Q: What does r²SCAN-D4//ωB97X-D3(BJ) give for the gas-phase dissociative ionization e⁻ + BCl2(NEt2) → BCl(NEt2)⁺ + Cl + 2 e⁻ (remark: not checked against measurements)?
A: The thermochemical threshold Eth(0 K) is 11.24 eV.

Q: What does ωB97M-V//ωB97X-D3(BJ) give for dissociative electron ionisation of an isolated TiF₂Cl₂ molecule giving neutral TiFCl₂, F⁺ and 2 outgoing electrons (remark: not checked against measurements)?
A: The thermochemical threshold Eth(0 K) is 22.76 eV.

Q: What does CCSD(T)//ωB97X-D3(BJ) give for the electron-attachment-induced cleavage of vapor-phase BH₃ into neutral BH₂ and the atomic hydrogen anion (remark: not checked against measurements)?
A: The thermochemical threshold Eth(0 K) is 3.75 eV.

Q: What does B2GP-PLYP-D3(BJ)//ωB97X-D3(BJ) give for the electron-attachment-induced cleavage of vapor-phase YCl₃(CO) into neutral YCl₂(CO) and the atomic chlorine anion (remark: not checked against measurements)?
A: The thermochemical threshold Eth(0 K) is 1.64 eV.

Task: estimate the ωB97M-V//ωB97X-D3(BJ) result for the gas-phase dissociative electron attachment e⁻ + SbH2(NH2) → SbH2⁻ + NH2 (remark: not checked against measurements).
Answer: thermochemical threshold Eth(0 K) 1.22 eV

Task: estimate the r²SCAN-D4//ωB97X-D3(BJ) result for the gas-phase dissociative electron attachment e⁻ + ZnCpEt → ZnCp⁻ + C2H5 (remark: not checked against measurements).
Answer: thermochemical threshold Eth(0 K) 0.86 eV

Task: estimate the ωB97M-V//ωB97X-D3(BJ) result for the gas-phase dissociative electron attachment e⁻ + PtO → Pt⁻ + O (remark: not checked against measurements; includes a large, rough spin-orbit shift).
Answer: thermochemical threshold Eth(0 K) 1.93 eV

Q: What does PBE0-D3(BJ)//ωB97X-D3(BJ) give for the electron-attachment-induced cleavage of vapor-phase BHCl into neutral BH and the atomic chlorine anion (remark: not checked against measurements)?
A: The thermochemical threshold Eth(0 K) is 1.26 eV.

Task: estimate the ωB97M-V//ωB97X-D3(BJ) result for the gas-phase dissociative electron attachment e⁻ + AlCl(NEtMe) → Al(NEtMe) + Cl⁻ (remark: not checked against measurements).
Answer: thermochemical threshold Eth(0 K) -0.40 eV

Q: What does ωB97M-V//ωB97X-D3(BJ) give for the B(CF₃)Cl⁺ + Cl + 2e⁻ channel in electron ionization of gaseous B(CF₃)Cl₂ (remark: not checked against measurements)?
A: The thermochemical threshold Eth(0 K) is 13.36 eV.

Q: What does PBE0-D3(BJ)//ωB97X-D3(BJ) give for dissociative electron ionisation of an isolated ZrCl₃I molecule giving neutral ZrCl₃, I⁺ and 2 outgoing electrons (remark: not checked against measurements; includes a large, rough spin-orbit shift)?
A: The thermochemical threshold Eth(0 K) is 13.77 eV.

Q: What does r²SCAN-D4//ωB97X-D3(BJ) give for the CoBr₂⁺ + O + 2e⁻ channel in electron ionization of gaseous CoOBr₂ (remark: not checked against measurements; a ground state's spin is unsure)?
A: The thermochemical threshold Eth(0 K) is 12.50 eV.

Q: What does r²SCAN-D4//ωB97X-D3(BJ) give for the electron-impact fragmentation of BH₂(SiH₃) gas into the positive ion BH₂⁺ and the negative ion SiH₃⁻ (remark: not checked against measurements)?
A: The thermochemical threshold Eth(0 K) is 10.68 eV.

Q: What does r²SCAN-D4//ωB97X-D3(BJ) give for the gas-phase dissociative ionization e⁻ + TiCl3(NEtMe) → TiCl2(NEtMe)⁺ (rearranged) + Cl + 2 e⁻ (remark: not checked against measurements)?
A: The thermochemical threshold Eth(0 K) is 11.49 eV.

Q: What does r²SCAN-D4//ωB97X-D3(BJ) give for the electron-attachment-induced fragmentation of vapor-phase RuF(CO)₄ into Ru(CO)₄⁻ and neutral F (remark: not checked against measurements)?
A: The thermochemical threshold Eth(0 K) is 1.48 eV.

Task: estimate the B2GP-PLYP-D3(BJ)//ωB97X-D3(BJ) result for the gas-phase ion-pair formation e⁻ + MoCl5(SMe) → MoCl5⁻ + SMe⁺ + e⁻ (remark: not checked against measurements).
Answer: thermochemical threshold Eth(0 K) 5.98 eV

Q: What does B2GP-PLYP-D3(BJ)//ωB97X-D3(BJ) give for dissociative electron ionisation of an isolated SiH₂FBr molecule giving neutral SiH₂F, Br⁺ and 2 outgoing electrons (remark: not checked against measurements)?
A: The thermochemical threshold Eth(0 K) is 15.75 eV.

Task: estimate the r²SCAN-D4//ωB97X-D3(BJ) result for the gas-phase ion-pair formation e⁻ + WF6(SMe2) → WF6⁻ + Me2S⁺ + e⁻ (remark: not checked against measurements).
Answer: thermochemical threshold Eth(0 K) 5.93 eV

Task: estimate the PBE0-D3(BJ)//ωB97X-D3(BJ) result for the electron-attachment-induced fragmentation of vapor-phase BH₂Br into BH₂⁻ and neutral Br (remark: not checked against measurements; a ground state's spin is unsure).
Answer: thermochemical threshold Eth(0 K) 4.14 eV

Task: estimate the PBE0-D3(BJ)//ωB97X-D3(BJ) result for the gas-phase dissociative ionization e⁻ + HfCp2(NH2) → HfCp(NH2)⁺ + Cp + 2 e⁻ (remark: not checked against measurements).
Answer: thermochemical threshold Eth(0 K) 10.50 eV

Q: What does r²SCAN-D4//ωB97X-D3(BJ) give for the gas-phase dissociative ionization e⁻ + HfO(OH)2 → Hf(OH)2 + O⁺ + 2 e⁻ (remark: not checked against measurements)?
A: The thermochemical threshold Eth(0 K) is 21.11 eV.

Q: What does PBE0-D3(BJ)//ωB97X-D3(BJ) give for the ClO⁺ + Cl + 2e⁻ channel in electron ionization of gaseous Cl₂O (remark: not checked against measurements)?
A: The thermochemical threshold Eth(0 K) is 12.13 eV.

Q: What does B2GP-PLYP-D3(BJ)//ωB97X-D3(BJ) give for the gas-phase dissociative electron attachment e⁻ + InMe2(OSiH3) → InMe(OSiH3) + CH3⁻ (remark: not checked against measurements)?
A: The thermochemical threshold Eth(0 K) is 2.60 eV.

Q: What does ωB97M-V//ωB97X-D3(BJ) give for the gas-phase dissociative ionization e⁻ + NiF(acac) → Ni(acac)⁺ + F + 2 e⁻ (acac: acetylacetonato) (remark: not checked against measurements)?
A: The thermochemical threshold Eth(0 K) is 11.87 eV.